DFT results

r²SCAN gives a (010)-oriented YB₂C surface [Pbam, orthorhombic] (6.8 Å thick film) a work function of 3.31 eV.
HSE06 gives a (001)-oriented Ti₈In surface [I4/mmm, tetragonal] (3.9 Å thick film) a work function of 3.62 eV.
PBEsol predicts that a (100)-oriented Fe₅Ga surface [C2/m, monoclinic] (10.3 Å thick film) has a work function of 4.22 eV.
r²SCAN gives the (0001) surface of La2Pd6Al [R-3m] (11.6 Å film) a work function of 4.13 eV.
HSE06 predicts that a film with its surfaces parallel to the (110) planes of Ti₄CuZn (≈10 Å thick, Cu → Ni substitution at the outermost Cu sites) (remark: doubtful: the cells may be in different spin or electronic states, so their differences needn't come from the stated change) has a work function of 3.85 eV.
HSE06 gives a (100)-oriented LaTiSb₂ surface [P4/nmm, tetragonal] (12.7 Å thick film) a work function of 3.74 eV.
vdW-DF3-opt1 gives a (0001)-oriented RuNi₂Cu₂ surface [R-3m, rhombohedral] (10.2 Å thick film) a work function of 4.87 eV.
r²SCAN+SOC predicts that a (101)-oriented Ti₄GeSi surface [P4/mcc, tetragonal] (7.7 Å thick film) has a work function of 3.62 eV.
HSE06 gives a (0001)-oriented Ir₂In₃ surface [P-3m1, trigonal] (5.5 Å thick film) (remark: doubtful) a work function of 4.56 eV.
vdW-DF3-opt1 gives a film with its surfaces parallel to the (110) planes of Rb₃Bi (≈10 Å thick, Rb → K substitution at the outermost Rb sites) (remark: doubtful) a work function of 2.95 eV.
PBEsol predicts that a (10-11)-oriented ScCo₆Ge₆ surface [P6/mmm, hexagonal] (3.8 Å thick film) has a work function of 4.62 eV.
vdW-DF-cx gives the (0001) surface of MoPt3Pd3 [P63/m] (9.0 Å film) a work function of 5.39 eV.
HISS predicts that a (110)-oriented MgScZnIn surface [F-43m, cubic] (12.0 Å thick film) has a work function of 4.25 eV.
r²SCAN predicts that a two-dimensional structure of MoReSe₄ [Cm, monoclinic] (2-layer) has a work function of 4.32 eV.
LDA gives a two-dimensional structure of Mo₄ReS₈Se₂ [Cm, monoclinic] (layer number N = 1) (remark: doubtful) a work function of 4.30 eV.
HSE06 predicts that the (101) surface of Y5Sc4In4 [I4/m] (13.2 Å film) has a work function of 3.21 eV.